First-principles data

Within DFT (r2SCAN), the Sr-Cu-In compound SrCuIn6 in P4/mmm, tetragonal is found to have a spectral width of the hyperbolic regime of 0.00 eV and an average interband dielectric loss factor ε″ over the 800–2500 nm band of 43.

the copper magnesium sulfide Cu6MgS6 in R-3m, rhombohedral was studied in DFT (r2SCAN), where its spectral width of the hyperbolic regime equals 0.26 eV and its average interband dielectric loss factor ε″ over the 800–2500 nm band equals 5.1.

the gold gallium bismuth antimonide Au4GaBi2Sb in P2/m, monoclinic was studied in DFT (r2SCAN), where its spectral width of the hyperbolic regime equals 0.00 eV and its average interband dielectric loss factor ε″ over the 800–2500 nm band equals 68.

the lanthanum chromium carbide LaCr2C2 in I4/mmm, tetragonal was studied in DFT (r2SCAN), where its spectral width of the hyperbolic regime equals 0.00 eV and its average interband dielectric loss factor ε″ over the 800–2500 nm band equals 35.

Within DFT (r2SCAN), the scandium nickel arsenide ScNi5As in P4/mmm, tetragonal is found to have a spectral width of the hyperbolic regime of 0.00 eV and an average interband dielectric loss factor ε″ over the 800–2500 nm band of 38.

MgAu4Zn5 in C2/m was studied in DFT (r2SCAN), where its spectral width of the hyperbolic regime equals 0.00 eV and its average interband dielectric loss factor ε″ over the 800–2500 nm band equals 45.

Within DFT (r2SCAN), the Ca-Pd-Pt compound Ca2Pd5Pt5 in Pmmm, orthorhombic is found to have a spectral width of the hyperbolic regime of 0.00 eV and an average interband dielectric loss factor ε″ over the 800–2500 nm band of 43.

Within DFT (r2SCAN), the Ni-Ru-Ga compound Ni2RuGa3 in P4/mmm, tetragonal is found to have a spectral width of the hyperbolic regime of 0.00 eV and an average interband dielectric loss factor ε″ over the 800–2500 nm band of 25.